Computed values

With r2SCAN + T-matrix and Boltzmann transport, we obtain for Mo on C's site in 3C-SiC [F-43m] (charge +2, Mo relaxed off the site, no free-carrier scattering, 1e20 defects/cm³) (remark: this method missed its lab check on dopants that give free carriers; may not be converged in the phonon mesh) a κ_L (300 K, defect mass perturbation only) of 211 W/(m K).
Calculations on substitutional copper on the indium site in bixbyite In2O3 (1×10²⁰ cm⁻³ of neutral defects at In(S6) sites, each with 2 unpaired electrons) with HSE06 (partly with r2SCAN force constants) + T-matrix and Boltzmann transport (remark: the same calculation in r2SCAN missed its lab check; leaves out scattering by the defect's spin or reorientation) yield a phonon thermal conductivity at 300 K with mean free paths limited to 20 nm by boundary scattering of 3.66 W/(m K), a phonon thermal conductivity at 300 K with mean free paths limited to 100 nm by boundary scattering of 6.00 W/(m K) and a phonon thermal conductivity at 300 K with mean free paths limited to 1000 nm by boundary scattering of 9.95 W/(m K).
Calculations on an interstitial hydrogen atom in β-N4Si3 (defect charge -1, concentration 1e20 cm⁻³, carrier-phonon scattering not included) with PBEsol (partly with r2SCAN force constants) + T-matrix and Boltzmann transport (remark: the same calculation in r2SCAN missed its lab check on dopants that give free carriers; the defect's scattering is probably a little low; this method makes the pure crystal's conductivity far too high) yield an in-plane (⊥ c) lattice thermal conductivity at 300 K of 83.6 W/(m K) and a c-axis lattice thermal conductivity κ_L at 300 K of 169 W/(m K).
Calculations on Ga on Al's site in α-Al2O3 [R-3c] (charge -2, Ga relaxed off the site, no free-carrier scattering, averaged over directions) with r2SCAN + T-matrix and Boltzmann transport (remark: this method missed its lab check on dopants that give free carriers; the defect's scattering is probably a little low; may not be converged in the phonon mesh) yield a lattice thermal conductivity κ_L (300 K, 1e17 defects/cm³) of 39.5 W/(m K), a lattice thermal conductivity at 300 K for a defect concentration of 1 × 10¹⁸ cm⁻³ of 39.2 W/(m K), a lattice thermal conductivity κ_l (300 K, 1e19 defects/cm³) of 36.9 W/(m K), a phononic thermal conductivity at 300 K with 1 × 10²⁰ defects per cubic centimeter of 26.7 W/(m K) and a 300 K lattice thermal conductivity at a defect density of 1E21 cm-3 of 12.5 W/(m K).
With HSE06 (partly with r2SCAN force constants) + T-matrix and Boltzmann transport, we obtain for interstitial Ni in cubic BAs [F-43m] (neutral, 1e20 defects/cm³) (remark: the same calculation in r2SCAN missed its lab check) a phonon thermal conductivity at 300 K with mean free paths limited to 20 nm by boundary scattering of 22.0 W/(m K), a phonon thermal conductivity at 300 K with mean free paths limited to 100 nm by boundary scattering of 70.3 W/(m K) and a phonon thermal conductivity at 300 K with mean free paths limited to 1000 nm by boundary scattering of 158 W/(m K).
With r2SCAN + T-matrix and Boltzmann transport, we obtain for interstitial Cr in zinc-blende BP [F-43m] (neutral, 1e20 defects/cm³) (remark: this method missed its lab check) a lattice thermal conductivity at 300 K with defect scattering from force-constant changes only (defect mass neglected) of 238 W/(m K).
Calculations on substitutional chromium on the zinc site in GaInO4Zn [No. 160] (ordered structure, charge state +2, 2 unpaired electrons, phonon-carrier scattering neglected, defect concentration 1×10²⁰ cm⁻³, directionally averaged) with r2SCAN + T-matrix and Boltzmann transport (remark: this method missed its lab check on dopants that give free carriers; the defect's scattering is probably a little low; leaves out scattering by the defect's spin or reorientation; the real, disordered material conducts heat much less well) yield a phonon thermal conductivity at 300 K with mean free paths limited to 20 nm by boundary scattering of 4.98 W/(m K), a phonon thermal conductivity at 300 K with mean free paths limited to 100 nm by boundary scattering of 8.53 W/(m K) and a phonon thermal conductivity at 300 K with mean free paths limited to 1000 nm by boundary scattering of 14.5 W/(m K).
Calculations on substitutional oxygen on the nitrogen site in InN (q = +1, defect density 1×10²⁰ cm⁻³, without phonon-carrier scattering, orientational average) with r2SCAN + T-matrix and Boltzmann transport (remark: this method missed its lab check on dopants that give free carriers; the defect's scattering is probably a little low) yield a phonon thermal conductivity at 300 K with mean free paths limited to 20 nm by boundary scattering of 11.6 W/(m K), a phonon thermal conductivity at 300 K with mean free paths limited to 100 nm by boundary scattering of 30.8 W/(m K) and a phonon thermal conductivity at 300 K with mean free paths limited to 1000 nm by boundary scattering of 65.8 W/(m K).